First-principles data

Crystal & Space group & experiment & Method & Result \\
\hline
PdHfSe2S2 & P-3m1 & - & r2SCAN+rVV10 & ρ 6.30 g/cc; E$_{hull}$ (compound itself excluded from the hull) 22 meV atom⁻¹; cohesive energy E$_c$ 4.82 eV/atom \\
CaZn$_2$ & P6/mmm & - & DFT-PBEsol & ρ 4.55 g/cc; N(E$_F$) 0.66 per eV per atom \\
TlBi$_3$O$_4$Cl$_2$ & Amm2 & - & DFT-r2SCAN & ρ 7.97 g/cc; E$_{hull}$ (compound itself excluded from the hull) -1 meV atom⁻¹; cohesive energy E$_c$ 3.61 eV/atom \\
Ti$_2$MoZnC$_2$ & P$\bar{3}$m1 & - & DFT-r2SCAN & ρ 6.33 g/cc; E$_{hull}$ (compound itself excluded from the hull) 89 meV atom⁻¹; cohesive energy E$_c$ 5.86 eV/atom; N(E$_F$) 0.41 per eV per atom \\
Nb$_2$PtSe$_6$ & C2/m & - & r2SCAN+D4 & ρ 7.02 g/cc; E$_{hull}$ (compound itself excluded from the hull) 5 meV atom⁻¹; N(E$_F$) 0.17 per eV per atom \\
Na$_2$SbO(PO$_4$) & P4/nmm & - & DFT-r2SCAN & ρ 3.63 g/cc; cohesive energy E$_c$ 4.56 eV/atom \\
KNbO3 & Amm2 & density = 4.62 g/cm³ (distorted perovskite) & DFT-r2SCAN & ρ 4.59 g/cc; E$_{hull}$ (compound itself excluded from the hull) -65 meV atom⁻¹; cohesive energy E$_c$ 5.94 eV/atom \\
Cd7In2Te10 & C2 & - & r2SCAN+rVV10 & ρ 5.75 g/cc; E$_{hull}$ (compound itself excluded from the hull) 7 meV atom⁻¹; cohesive energy E$_c$ 2.58 eV/atom \\
Cs$_2$Sn$_2$O$_3$ & Pmmn & Cs2Sn2O3 (orthorhombic, Pnma): density = 4.84 g/cm³ & r2SCAN+rVV10 & ρ 5.15 g/cc; E$_{hull}$ (compound itself excluded from the hull) 6 meV atom⁻¹; cohesive energy E$_c$ 4.06 eV/atom \\
α-GeTe & - & density = 6.14 g/cm³ & vdW-DF3-opt2 & ρ 6.07 g/cc \\
Pb$_3$Ti$_2$O$_7$ & Cmc2$_1$ & - & r2SCAN+rVV10 & ρ 8.44 g/cc; E$_{hull}$ (compound itself excluded from the hull) 40 meV atom⁻¹; cohesive energy E$_c$ 5.60 eV/atom \\
cubic NbC & - & density = 7.79 g/cm³ (NaCl type, X-ray density), cohesive energy = 384 kcal/mol, or 8.33 eV per atom & DFT-r2SCAN & ρ 7.74 g/cc; E$_{hull}$ (compound itself excluded from the hull) 4 meV atom⁻¹; cohesive energy E$_c$ 7.65 eV/atom; N(E$_F$) 0.35 per eV per atom \\
BiRhTe & P213 & BiRhTe (pyrite type): density = 10.61 g/cm³ (298 K, X-ray density) & rev-vdW-DF2 & ρ 10.29 g/cc; E$_{hull}$ (compound itself excluded from the hull) -63 meV atom⁻¹ \\
LiRh$_6$Si$_4$ & P$\bar{6}$m2 & - & DFT-r2SCAN & ρ 7.96 g/cc; cohesive energy E$_c$ 5.62 eV/atom; N(E$_F$) 0.376 per eV per atom \\
LiCuHfS$_3$ & Cmc2$_1$ & - & DFT-r2SCAN & ρ 5.13 g/cc; E$_{hull}$ (compound itself excluded from the hull) 17 meV atom⁻¹; cohesive energy E$_c$ 4.81 eV/atom \\
AlGe$_2$Se & P$\bar{3}$m1 & - & r2SCAN+rVV10 & ρ 4.37 g/cc; E$_{hull}$ (compound itself excluded from the hull) 16 meV atom⁻¹; cohesive energy E$_c$ 4.07 eV/atom \\
Sr$_5$Ag$_6$Te$_2$ & R$\bar{3}$m & - & r2SCAN+rVV10 & ρ 5.81 g/cc; E$_{hull}$ (compound itself excluded from the hull) 38 meV atom⁻¹; cohesive energy E$_c$ 3.37 eV/atom; N(E$_F$) 0.30 per eV per atom \\
Ir$_2$FeAl & P4/mmm & - & DFT-r2SCAN & ρ 14.45 g/cc; E$_{hull}$ (compound itself excluded from the hull) -14 meV atom⁻¹; cohesive energy E$_c$ 6.26 eV/atom; N(E$_F$) 0.36 per eV per atom \\
Sr$_2$ScTaO$_6$ & C2/m & - & DFT-r2SCAN & ρ 6.30 g/cc; E$_{hull}$ (compound itself excluded from the hull) -74 meV atom⁻¹; cohesive energy E$_c$ 6.76 eV/atom \\
PbHg$_2$I$_6$ & P1 & - & optB86b-vdW & ρ 6.15 g/cc \\
PbLaLuS4 & Pnma & - & DFT-r2SCAN & ρ 6.19 g/cc; cohesive energy E$_c$ 5.19 eV/atom \\
Ca$_2$MgN$_2$ & I4/mmm & - & DFT-r2SCAN & ρ 2.60 g/cc; E$_{hull}$ (compound itself excluded from the hull) 172 meV atom⁻¹; cohesive energy E$_c$ 3.89 eV/atom \\
KAl(CN$_2$)$_2$ & I$\bar{4}$2d & - & DFT-r2SCAN & ρ 1.94 g/cc; E$_{hull}$ (compound itself excluded from the hull) -6 meV atom⁻¹; cohesive energy E$_c$ 5.46 eV/atom \\
Ca$_2$B$_6$O$_{11}$ & P2$_1$/c & - & DFT-r2SCAN & ρ 2.89 g/cc; E$_{hull}$ (compound itself excluded from the hull) -10 meV atom⁻¹; cohesive energy E$_c$ 6.68 eV/atom \\